{"compound": "gaseous bis(ethylcyclopentadienyl)ruthenium (Ru(EtCp)2)", "system": "Ru atom (bonded to 10 C), free molecule", "method": "RPBE ΔSCF on r2SCAN+rVV10 geometries", "remark": "its lab check passed, but lacked some of these elements; its calibration, in a metal, may not carry over; less sure for a transition metal in a compound", "Ru 3d5/2 core-electron binding energy (CEBE) relative to vacuum after calibration to a single measured line [eV]": 285.37}
{"compound": "N on O's site in amorphous In-Zn oxide (In:Zn = 1:2)", "system": "at an O site originally bonded to Zn at 1.92 Å, Zn at 1.99 Å, Zn at 2.06 Å, In at 2.28 Å", "method": "HSE06 (relaxed in HSE06)", "remark": "a learned potential made the glass; not checked against measurements, and a related check on crystals missed; the RPA puts such levels lower in energy; one site in one model", "(+/−) defect level below the bottom of the conduction band [eV]": 0.22}
{"compound": "splitting of surface-bound BN into adsorbed boron and nitrogen atoms on Al-terminated Al3Ti(110)", "method": "r2SCAN+rVV10//rev-vdW-DF2", "remark": "the same calculation in rev-vdW-DF2 missed its lab check", "activation barrier relative to the adsorbed reactant [eV]": 1.20}
{"compound": "osbornite (titanium(III) nitride)", "method": "GGA-PBEsol", "remark": "not checked against measurements", "squared Drude plasma energy [eV²]": 62.8}
{"compound": "TiO2 in the rutile structure", "system": "(101) film strained 50% of the way to the lattice of WO2, space group P1, the ideal rutile cell's axes, single domain at 0 K and fixed strain", "method": "r2SCAN+rVV10 with PBEsol's Born charges and ε∞", "remark": "this method missed its lab check; its symmetry isn't settled; undoped rutile TiO2 comes out much too soft", "lowest principal static dielectric constant": 125, "middle eigenvalue of the static dielectric tensor": 177, "maximum principal static relative permittivity": 358}
{"compound": "a-InGaZnO4 at a low density of 5.53 g/cm³", "system": "O atom (bonded to 1 In and 2 Ga; 3.82 Å from the defect) at interstitial H (charge -1; as H on metal; nearest metals In at 1.9 Å, In at 2.0 Å, In at 3.6 Å, In at 3.7 Å and In at 3.7 Å)", "method": "r²SCAN", "remark": "such values missed their lab check; a learned potential made the glass; usually not the lowest form at this charge", "C_Q (e²qQ/h) of ¹⁷O [MHz]": 5.47, "quadrupole asymmetry parameter η": 0.77}
{"compound": "reactant complex of the gas-phase ligand exchange Al(CH3CH(CH3)O)(CH3)2 + SiH2Cl2 → Al(CH3)2Cl + SiH2ClOCH(CH3)2", "system": "2S+1 = 1", "method": "ωB97X-D3(BJ)", "r(Al–O) of the scissile bond [angstrom]": 1.89, "Al-O Mayer bond order (bond broken by the reaction)": 0.52, "r(Si–Cl) of the scissile bond [angstrom]": 2.05, "Si-Cl Mayer bond order (bond broken by the reaction)": 1.17, "Al–Cl distance (bond formed in the reaction) [angstrom]": 3.70, "aluminum-chlorine bond order from Mayer analysis for the bond that the reaction forms": 0.02}
{"compound": "the reaction BHOC(CF3)(CHC(CF3)(O))* → hfac* + BH* on Cu(111)", "system": "hfac: hexafluoroacetylacetonate", "method": "r2SCAN+rVV10//rev-vdW-DF2", "remark": "not checked against measurements", "ΔEr (each adsorbed species calculated separately) [eV]": 0.94}
{"compound": "clean Si-Co-Si trilayer-terminated CoSi2(111)", "system": "C atom (in C2H8NSi; bonded to 3 H and N; one of 2 alike) of reacted SiH3(NMe2) (split into C2H8NSi (on Co and Si) and H (on Co and Si)), areal coverage of 0.91 per square nanometer", "method": "r2SCAN ΔSCF on r2SCAN+rVV10 geometries", "remark": "not checked against measurements; other products may be lower", "core-level C 1s binding-energy shift (relative to C bonded to 3 H and N in gaseous SiH3(NMe2), after adding the adsorbate-free surface's work function) [eV]": -0.64, "initial-state part of the C 1s shift (relative to C bonded to 3 H and N in gaseous SiH3(NMe2), after adding the adsorbate-free surface's work function) [eV]": 1.50, "final-state (screening) part of the C 1s shift (relative to C bonded to 3 H and N in gaseous SiH3(NMe2), after adding the adsorbate-free surface's work function) [eV]": -2.14}
{"compound": "gas-phase reaction Hf(N(CH3)2)3Cp + HOSiH2OSiH2OH → Hf(OSiH2OSiH2OH)(N(CH3)2)2Cp + HN(CH3)2", "system": "second reactant: a molecular model of a pair of neighbouring silanols; surface modeled: silica", "method": "transition-state theory with Eckart tunneling on ωB97M-V//ωB97X-D3(BJ)", "remark": "not checked against measurements; a proton relay through the neighboring OH wasn't searched, and can be far lower; overstated, as the saddle lies below the reactants", "log₁₀ of the rate coefficient in cm³ molecule⁻¹ s⁻¹ at 100 °C in the high-pressure limit": -11.8, "log₁₀ of the rate coefficient in cm³ molecule⁻¹ s⁻¹ at 200 °C in the high-pressure limit": -13.2, "log₁₀ of the rate coefficient in cm³ molecule⁻¹ s⁻¹ at 300 °C in the high-pressure limit": -14.1, "log₁₀ of the rate coefficient in cm³ molecule⁻¹ s⁻¹ at 400 °C in the high-pressure limit": -14.7}
{"compound": "Σ9 (114)[1-10] symmetric tilt grain boundary in bcc W", "system": "0 K tensile test along the boundary normal without Poisson contraction, 34-site bicrystal, smallest width 4.5 Å, boundary separation 13 Å, cutoff energy 450 eV, strain referenced to the pristine bicrystal length, tensile positive", "method": "RPBE", "remark": "not fully relaxed", "normal stress σn (ε = 14.25%) [GPa]": 21.0, "normal stress σn (ε = 15%) [GPa]": 21.0}
{"compound": "hydrogenated amorphous silicon carbon nitride (SiCN:H) with 21 at.% H (model composition Si46N32C26H28)", "system": "one Xe atom", "method": "r2SCAN+rVV10", "remark": "not checked against measurements; the glass is a bond-switching model; in some cells counted from a lower form of the glass, or the gas only turns or shifts at the saddle", "permeation energy barrier ΔE_perm (top of the easiest pathway through the glass, with the free gas as zero), median value for 5 cells [eV]": 4.49, "E_perm incl. ZPE (top of easiest path through the glass vs. free gas, median of 5 cells) [eV]": 4.51, "median diffusion barrier over 5 cells (highest point on the lowest-barrier path through the glass, relative to the lowest-energy site) [eV]": 4.28, "diffusion barrier including zero-point energy, from the lowest-energy site to the top of the easiest path through the glass (median over 5 cells) [eV]": 4.29}
{"compound": "clean ruthenium (0001) surface", "system": "tricarbonyl(trimethylenemethane)ruthenium adsorbed on a full inhibitor layer of HCOOH (bound by HCOOH → CHO2* + ½ H2; 7.6 per nm²), less one molecule per cell,, 1.57 nm² of surface per supercell", "method": "r2SCAN+rVV10", "remark": "the inhibitors move aside, over an unknown barrier", "shortest adsorbate–surface O–Ru distance (O of the adsorbate, Ru of the surface) [angstrom]": 2.20, "height of the precursor's Ru relative to the undisturbed layer's topmost non-H atom [angstrom]": 2.6, "Bader charge of the adsorbate [e]": -0.03}
{"compound": "Cl atom transfer from adsorbed Al(CH3)2Cl2 to the Al-terminated θ-CuAl2(001) surface, leaving Al(CH3)2Cl*", "method": "r2SCAN+rVV10//rev-vdW-DF2", "remark": "the same calculation in rev-vdW-DF2 missed its lab check", "activation barrier relative to the adsorbed reactant [eV]": 0.09}
{"compound": "gas-phase dissociative ionization e⁻ + Hf(NH2)(NMe2) → Hf(NMe2) + NH2⁺ + 2 e⁻", "method": "B2GP-PLYP-D3(BJ)//ωB97X-D3(BJ)", "remark": "not checked against measurements", "thermochemical reaction threshold ΔE(0 K) [eV]": 15.54}
{"compound": "amorphous indium gallium zinc oxide with an atomic ratio of In:Ga:Zn = 4:2:3", "system": "In atom (bonded to 5 O; 3.13 Å from the defect) at an O vacancy holding one H (charge -1; as H on metal; the missing O was bonded to 2 In and 1 Ga; nearest metals In at 1.9 Å, In at 2.1 Å, Ga at 2.9 Å, In at 3.1 Å and Ga at 3.2 Å)", "method": "HSE06 on r2SCAN geometries", "remark": "such values missed their lab check, which had only other elements; a learned potential made the glass; it may ionize in a larger cell; metals trap two of the electrons, and in HSE06 such forms are almost never as stable as charge +1; includes a lasting rearrangement of the glass", "indium-115 quadrupolar coupling C_Q [MHz]": 201}
{"compound": "the aqueous equilibrium [In(HO2)(H2O)5]²⁺ + HO2⁻ ⇌ [In(HO2)2(H2O)5]⁺", "system": "ligand, in any protonation state: peroxide", "method": "ωB97M-V/SMD//B3LYP-D4 with no outer waters", "remark": "this method missed its lab check; the method's mean absolute error on like measurements is 8.1 log units", "log K for binding at 25 °C": 12.2, "standard Gibbs energy of reaction (ΔrG°) at 25 °C [kJ mol⁻¹]": -69.6}
{"compound": "β-Si3N4", "space_group": "P63/m", "system": "interstitial N, charge -1, C1 symmetry", "method": "r²SCAN", "remark": "the structure may be metastable in r2SCAN; the defect has a further local mode, which wasn't calculated", "length of the defect's N-N bond [angstrom]": 1.541, "total magnetic moment (spin contribution) [μ_B]": 0}
{"compound": "*BHCl2 → *BCl2 + *H over Rh(111)", "method": "harmonic transition-state theory on rev-vdW-DF2", "remark": "this method missed its lab check on barriers", "log10(kf/s⁻¹) at 200 °C": 13.0, "log10(kf/s⁻¹) at 300 °C": 13.1, "log10(kf/s⁻¹) at 400 °C": 13.1, "lg(k_rev/s⁻¹) at 300 °C, site-normalised, unit coverages": 10.3, "base-10 logarithm of the reactive sticking coefficient at 300 °C": 0.0}
{"compound": "gaseous In(SH)2⁻", "system": "singlet, anion of: bis(sulfanyl)indium", "method": "ωB97X-D3(BJ)", "distance from central In to ligand S [angstrom]": 2.566, "S–In–S valence angle [degrees]": 92}
{"compound": "first transition state in the aqueous cleavage of the Si-O bond of Si(OH)3-OSi(OH)3 (a cluster model of SiO2) by OH⁻ with N(CH3)4⁺", "system": "3 further explicit waters, etchant at 1 mol/L, its parts already together, associative path; at this point: Si-O forms and 2 H transfers", "method": "ωB97M-V/SMD//B3LYP-D4", "Wiberg bond index of the Si–O bond to the leaving group": 0.67, "charge of the central Si in Knizia's intrinsic atomic orbital scheme [e]": 1.87, "net atomic charge of the leaving O from IAO population analysis [e]": -1.02, "Si-O WBO (bond being formed)": 0.41}
{"compound": "the gas-phase dissociative ionization e⁻ + CFBr → CBr + F⁺ + 2 e⁻", "method": "r2SCAN-D4//ωB97X-D3(BJ)", "thermochemical reaction threshold ΔE(0 K) [eV]": 22.52}
{"compound": "non-crystalline HfO2", "system": "one Ne atom, at the migration bottleneck of one glass model, inside a ring with 5 Hf and 5 O members, centred 0.82 Å from the nearest atom before gas insertion, tightest contact 2.18 Å from guest Ne to host O", "method": "r2SCAN on r2SCAN+rVV10 geometries", "remark": "not checked against measurements; a learned potential made the glass; bonds of the glass change", "permeation activation energy EP (maximum along the most favorable pathway through the glass, measured from the free gas) [eV]": 2.18, "overall diffusion barrier along the optimal minimum-energy path (MEP) through the glass, referenced to the lowest-energy site [eV]": 1.71}
{"compound": "cubic hafnium(III) nitride", "space_group": "Fm-3m", "system": "Mo dissolved, chemical potentials bounded by the elemental phases or spontaneous vacancy formation, competing compounds not considered", "method": "r²SCAN", "remark": "not checked against measurements", "activation energy for interstitial diffusion at equilibrium under Hf-rich conditions, referenced to the most stable site [eV]": 9.77, "activation energy for interstitial diffusion at equilibrium under N-rich conditions, referenced to the most stable site [eV]": 10.66}